According to r²SCAN, orthorhombic TlCoPaS₃ (Cmcm, orthorhombic) (T = 300 K) has a phonon frequency at which cumulative κ_lat reaches 50% of the total of 67 cm^-1 and a phonon frequency at which cumulative κ_lat reaches 90% of the total of 136 cm^-1.
According to r²SCAN, cubic RhPTe (P2₁3, cubic) (T = 600 K) has a phonon frequency at which cumulative κ_lat reaches 50% of the total of 68 cm^-1 and a phonon frequency at which cumulative κ_lat reaches 90% of the total of 129 cm^-1.
At the r²SCAN level, tetragonal Be₂GeSiN₄ (I4̄, tetragonal) (T = 300 K) shows a phonon frequency at which cumulative κ_lat reaches 50% of the total of 117 cm^-1 and a phonon frequency at which cumulative κ_lat reaches 90% of the total of 351 cm^-1.
At the r2SCAN+rVV10 level, tetragonal MgGaAlSe₄ (I4̄, tetragonal) (T = 300 K) shows a phonon frequency at which cumulative κ_lat reaches 50% of the total of 41 cm^-1 and a phonon frequency at which cumulative κ_lat reaches 90% of the total of 94 cm^-1.
At the r²SCAN level, monoclinic Li₂MgSiO₄ (P2₁/c, monoclinic) (T = 300 K) shows a phonon frequency at which cumulative κ_lat reaches 50% of the total of 82 cm^-1 and a phonon frequency at which cumulative κ_lat reaches 90% of the total of 182 cm^-1.
According to r²SCAN, orthorhombic BaTm₂O₄ (Pnma, orthorhombic) (T = 300 K) has a phonon frequency at which cumulative κ_lat reaches 50% of the total of 58 cm^-1 and a phonon frequency at which cumulative κ_lat reaches 90% of the total of 136 cm^-1.
At the r²SCAN level, orthorhombic Ba₂Sb₂O₇ (Imma, orthorhombic) (T = 300 K) shows a phonon frequency at which cumulative κ_lat reaches 50% of the total of 66 cm^-1 and a phonon frequency at which cumulative κ_lat reaches 90% of the total of 257 cm^-1.
At the r²SCAN level, tetragonal ZnBe₃O₄ (I4̄2m, tetragonal) (T = 600 K) shows a phonon frequency at which cumulative κ_lat reaches 50% of the total of 119 cm^-1 and a phonon frequency at which cumulative κ_lat reaches 90% of the total of 475 cm^-1.
According to r2SCAN+U, MnAl2TiO6 (R3) (at 300 K) has a phonon frequency at which cumulative κ_lat reaches 50% of the total of 88 cm^-1 and a phonon frequency at which cumulative κ_lat reaches 90% of the total of 209 cm^-1.
According to r2SCAN+U, monoclinic Zn₂Ni₃O₈ (C2/m, monoclinic) (T = 600 K) has a phonon frequency at which cumulative κ_lat reaches 50% of the total of 73 cm^-1 and a phonon frequency at which cumulative κ_lat reaches 90% of the total of 267 cm^-1.
According to r2SCAN+rVV10, trigonal Mo₂SeS₃ (P3m1, trigonal) (T = 600 K) has a phonon frequency at which cumulative κ_lat reaches 50% of the total of 100 cm^-1 and a phonon frequency at which cumulative κ_lat reaches 90% of the total of 162 cm^-1.
According to r2SCAN+U, triclinic BiMn(BO₃)₂ (P1̄, triclinic) (T = 300 K) has a phonon frequency at which cumulative κ_lat reaches 50% of the total of 60 cm^-1 and a phonon frequency at which cumulative κ_lat reaches 90% of the total of 279 cm^-1.